Calculated properties

* the gas-phase dissociative electron attachment e⁻ + MgH(NiPr2) → MgH⁻ + NiPr2: CCSD(T)//ωB97X-D3(BJ) (remark: not checked against measurements) minimum energy thermochemically required for the reaction at 0 K 2.35 eV
* gas-phase ion-pair formation e⁻ + LaPhCl2 → LaPhCl⁺ + Cl⁻ + e⁻: B2GP-PLYP-D3(BJ)//ωB97X-D3(BJ) (remark: not checked against measurements) minimum energy thermochemically required for the reaction at 0 K 7.11 eV
* gas-phase dissociative electron attachment e⁻ + TeH(OtBu) → Te(OtBu) + H⁻: ωB97M-V//ωB97X-D3(BJ) (remark: not checked against measurements) minimum energy thermochemically required for the reaction at 0 K 1.81 eV
* Y(OAc)2⁻ formation through loss of neutral OAc in DEA to gaseous Y(OAc)3: ωB97M-V//ωB97X-D3(BJ) (remark: not checked against measurements) minimum energy thermochemically required for the reaction at 0 K 5.84 eV
* gas-phase ion-pair formation e⁻ + MoCpMe2 → MoCpMe⁺ + CH3⁻ + e⁻: CCSD(T)//ωB97X-D3(BJ) (remark: not checked against measurements; a ground state's spin is unsure) minimum energy thermochemically required for the reaction at 0 K 8.49 eV
* gas-phase ion-pair formation e⁻ + LaCl3(PMe3) → LaCl3⁻ + PMe3⁺ + e⁻: ωB97M-V//ωB97X-D3(BJ) (remark: not checked against measurements) minimum energy thermochemically required for the reaction at 0 K 7.66 eV
* gas-phase dissociative electron attachment e⁻ + ZrF4(NCMe) → ZrF3(NCMe) + F⁻, NCMe: acetonitrile: r²SCAN-D4//ωB97X-D3(BJ) (remark: not checked against measurements) minimum energy thermochemically required for the reaction at 0 K 2.87 eV
* the gas-phase dissociative electron attachment e⁻ + Co(vtms)(CO)2(NO) → Co(vtms)(CO)2 + NO⁻, vtms: vinyltrimethylsilane: ωB97M-V//ωB97X-D3(BJ) (remark: not checked against measurements; spin-contaminated) minimum energy thermochemically required for the reaction at 0 K 0.98 eV
* gas-phase electron-impact dissociative ionization e + AlH(NiPr$_{2}$) → Al(NiPr$_{2}$)⁺ + H + 2e: CCSD(T)//ωB97X-D3(BJ) (remark: not checked against measurements) minimum energy thermochemically required for the reaction at 0 K 9.25 eV
* gas-phase dissociative ionization e⁻ + VH(vinyl)3 → V(vinyl)3 + H⁺ + 2 e⁻: ωB97M-V//ωB97X-D3(BJ) (remark: not checked against measurements; unsure, as CCSD(T) disagrees) minimum energy thermochemically required for the reaction at 0 K 15.30 eV
* gas-phase ion-pair formation e⁻ + Fe(CO)4(NCMe) → Fe(CO)3(NCMe)⁻ (rearranged) + CO⁺ + e⁻, NCMe: acetonitrile: PBE0-D3(BJ)//ωB97X-D3(BJ) (remark: not checked against measurements; the double hybrid and the other functionals disagree) minimum energy thermochemically required for the reaction at 0 K 13.45 eV
* gas-phase ion-pair formation e⁻ + La(NEtMe)2(OH) → La(NEtMe)(OH)⁺ + NEtMe⁻ + e⁻: ωB97M-V//ωB97X-D3(BJ) (remark: not checked against measurements) minimum energy thermochemically required for the reaction at 0 K 7.44 eV
* gas-phase ion-pair formation e⁻ + TeCl(NHtBu) → TeCl⁻ + NHtBu⁺ (rearranged) + e⁻: PBE0-D3(BJ)//ωB97X-D3(BJ) (remark: not checked against measurements) minimum energy thermochemically required for the reaction at 0 K 4.90 eV
* gas-phase ion-pair formation e⁻ + GeMe3(NiPr2) → GeMe3⁻ + NiPr2⁺ (rearranged) + e⁻: B2GP-PLYP-D3(BJ)//ωB97X-D3(BJ) (remark: not checked against measurements) minimum energy thermochemically required for the reaction at 0 K 6.60 eV
* gas-phase dissociative ionization e⁻ + SbCl2(OSiMe3) → SbCl2 + OSiMe3⁺ (rearranged) + 2 e⁻: r²SCAN-D4//ωB97X-D3(BJ) (remark: not checked against measurements) minimum energy thermochemically required for the reaction at 0 K 9.82 eV
* gas-phase dissociative ionization e⁻ + BMe(NMe2)2 → BMe(NMe2) + NMe2⁺ (rearranged) + 2 e⁻: CCSD(T)//ωB97X-D3(BJ) (remark: not checked against measurements) minimum energy thermochemically required for the reaction at 0 K 10.42 eV
* dissociative electron ionisation of isolated Cr(C$_{2}$H$_{4}$)(CO)$_{4}$ (products: Cr(C$_{2}$H$_{4}$)(CO)$_{3}$, CO⁺, 2 e⁻): ωB97M-V//ωB97X-D3(BJ) (remark: not checked against measurements) minimum energy thermochemically required for the reaction at 0 K 15.72 eV
* gas-phase dissociative ionization e⁻ + GaCpCl2 → GaCpCl⁺ + Cl + 2 e⁻: CCSD(T)//ωB97X-D3(BJ) (remark: not checked against measurements) minimum energy thermochemically required for the reaction at 0 K 10.63 eV
* dissociative electron attachment to gas-phase GeCl$_{3}$(NSi$_{2}$H$_{6}$) yielding Cl⁻ and GeCl$_{2}$(NSi$_{2}$H$_{6}$): CCSD(T)//ωB97X-D3(BJ) (remark: not checked against measurements) minimum energy thermochemically required for the reaction at 0 K 0.42 eV
* gas-phase dissociative ionization e⁻ + Hf(SiH3)(NMe2)3 → Hf(SiH3)(NMe2)2 + NMe2⁺ (rearranged) + 2 e⁻: ωB97M-V//ωB97X-D3(BJ) (remark: not checked against measurements) minimum energy thermochemically required for the reaction at 0 K 10.18 eV
* gas-phase dissociative electron attachment e⁻ + Ta(NtBu)F → TaF + NtBu⁻: CCSD(T)//ωB97X-D3(BJ) (remark: not checked against measurements; spin-contaminated) minimum energy thermochemically required for the reaction at 0 K 5.68 eV
* gas-phase dissociative electron attachment e⁻ + AsH(NEtMe)2 → AsH(NEtMe)⁻ + NEtMe: ωB97M-V//ωB97X-D3(BJ) (remark: not checked against measurements) minimum energy thermochemically required for the reaction at 0 K 1.32 eV
* the gas-phase dissociative electron attachment e⁻ + Fe(CO)4(PF3) → Fe(CO)4 + PF3⁻: B2GP-PLYP-D3(BJ)//ωB97X-D3(BJ) (remark: not checked against measurements; the double hybrid and the other functionals disagree; a ground state's spin is unsure; spin-contaminated) minimum energy thermochemically required for the reaction at 0 K 3.76 eV
* dissociative electron attachment to gas-phase SbH$_{2}$(NiPr$_{2}$) producing SbH$_{2}$⁻ and NiPr$_{2}$: PBE0-D3(BJ)//ωB97X-D3(BJ) (remark: not checked against measurements) minimum energy thermochemically required for the reaction at 0 K 0.58 eV